## NaLiMn3O6 (C2), +3% uniaxial strain along [100]
PBE+U results
net magnetic moment μ: 0.45 μB/atom

## TiPbPBr, sheet, on the lattice of ZrPbPBr
PBEsol results
net magnetic moment μ: 0.09 μB/atom

## Cr₄MoN₅ (R3̄m)
PBEsol results
net magnetic moment μ: 1.03 μB/atom

## Co₃NiCu₃In (P6̄m2)
PBEsol results
net magnetic moment μ: 0.62 μB/atom

## CaY₂CrO₆ (R3̄)
BLYP results
net magnetic moment μ: 0.20 μB/atom

## L12-ordered Fe₃Pt
PBE results
net magnetic moment μ: 2.10 μB/atom
lab value: saturation moment per atom 2.2 μB (Cu3Au (L1_2) type, ordered, extrapolated to 0 K, magnetization)

## Sr2MnAlO6 (P4/mmm)
PBEsol results
net magnetic moment μ: 0.23 μB/atom

## lanthanum vanadite (LaVO₃) (Pm3̄m), at 2 GPa
PBEsol results
net magnetic moment μ: 0.03 μB/atom

## Fe₂PtNi₅ (P4/mmm)
LDA results
net magnetic moment μ: 1.15 μB/atom

## HfV₃O₈ (P2/m)
SCAN results
net magnetic moment μ: 0.25 μB/atom

## Co₄PtGe (P6̄m2), on the lattice of Co4NiGe
LAK results
net magnetic moment μ: 1.15 μB/atom

## AuAgCo2In2 (P-6m2)
PBE results
remark: not the ground state
net magnetic moment μ: 0.45 μB/atom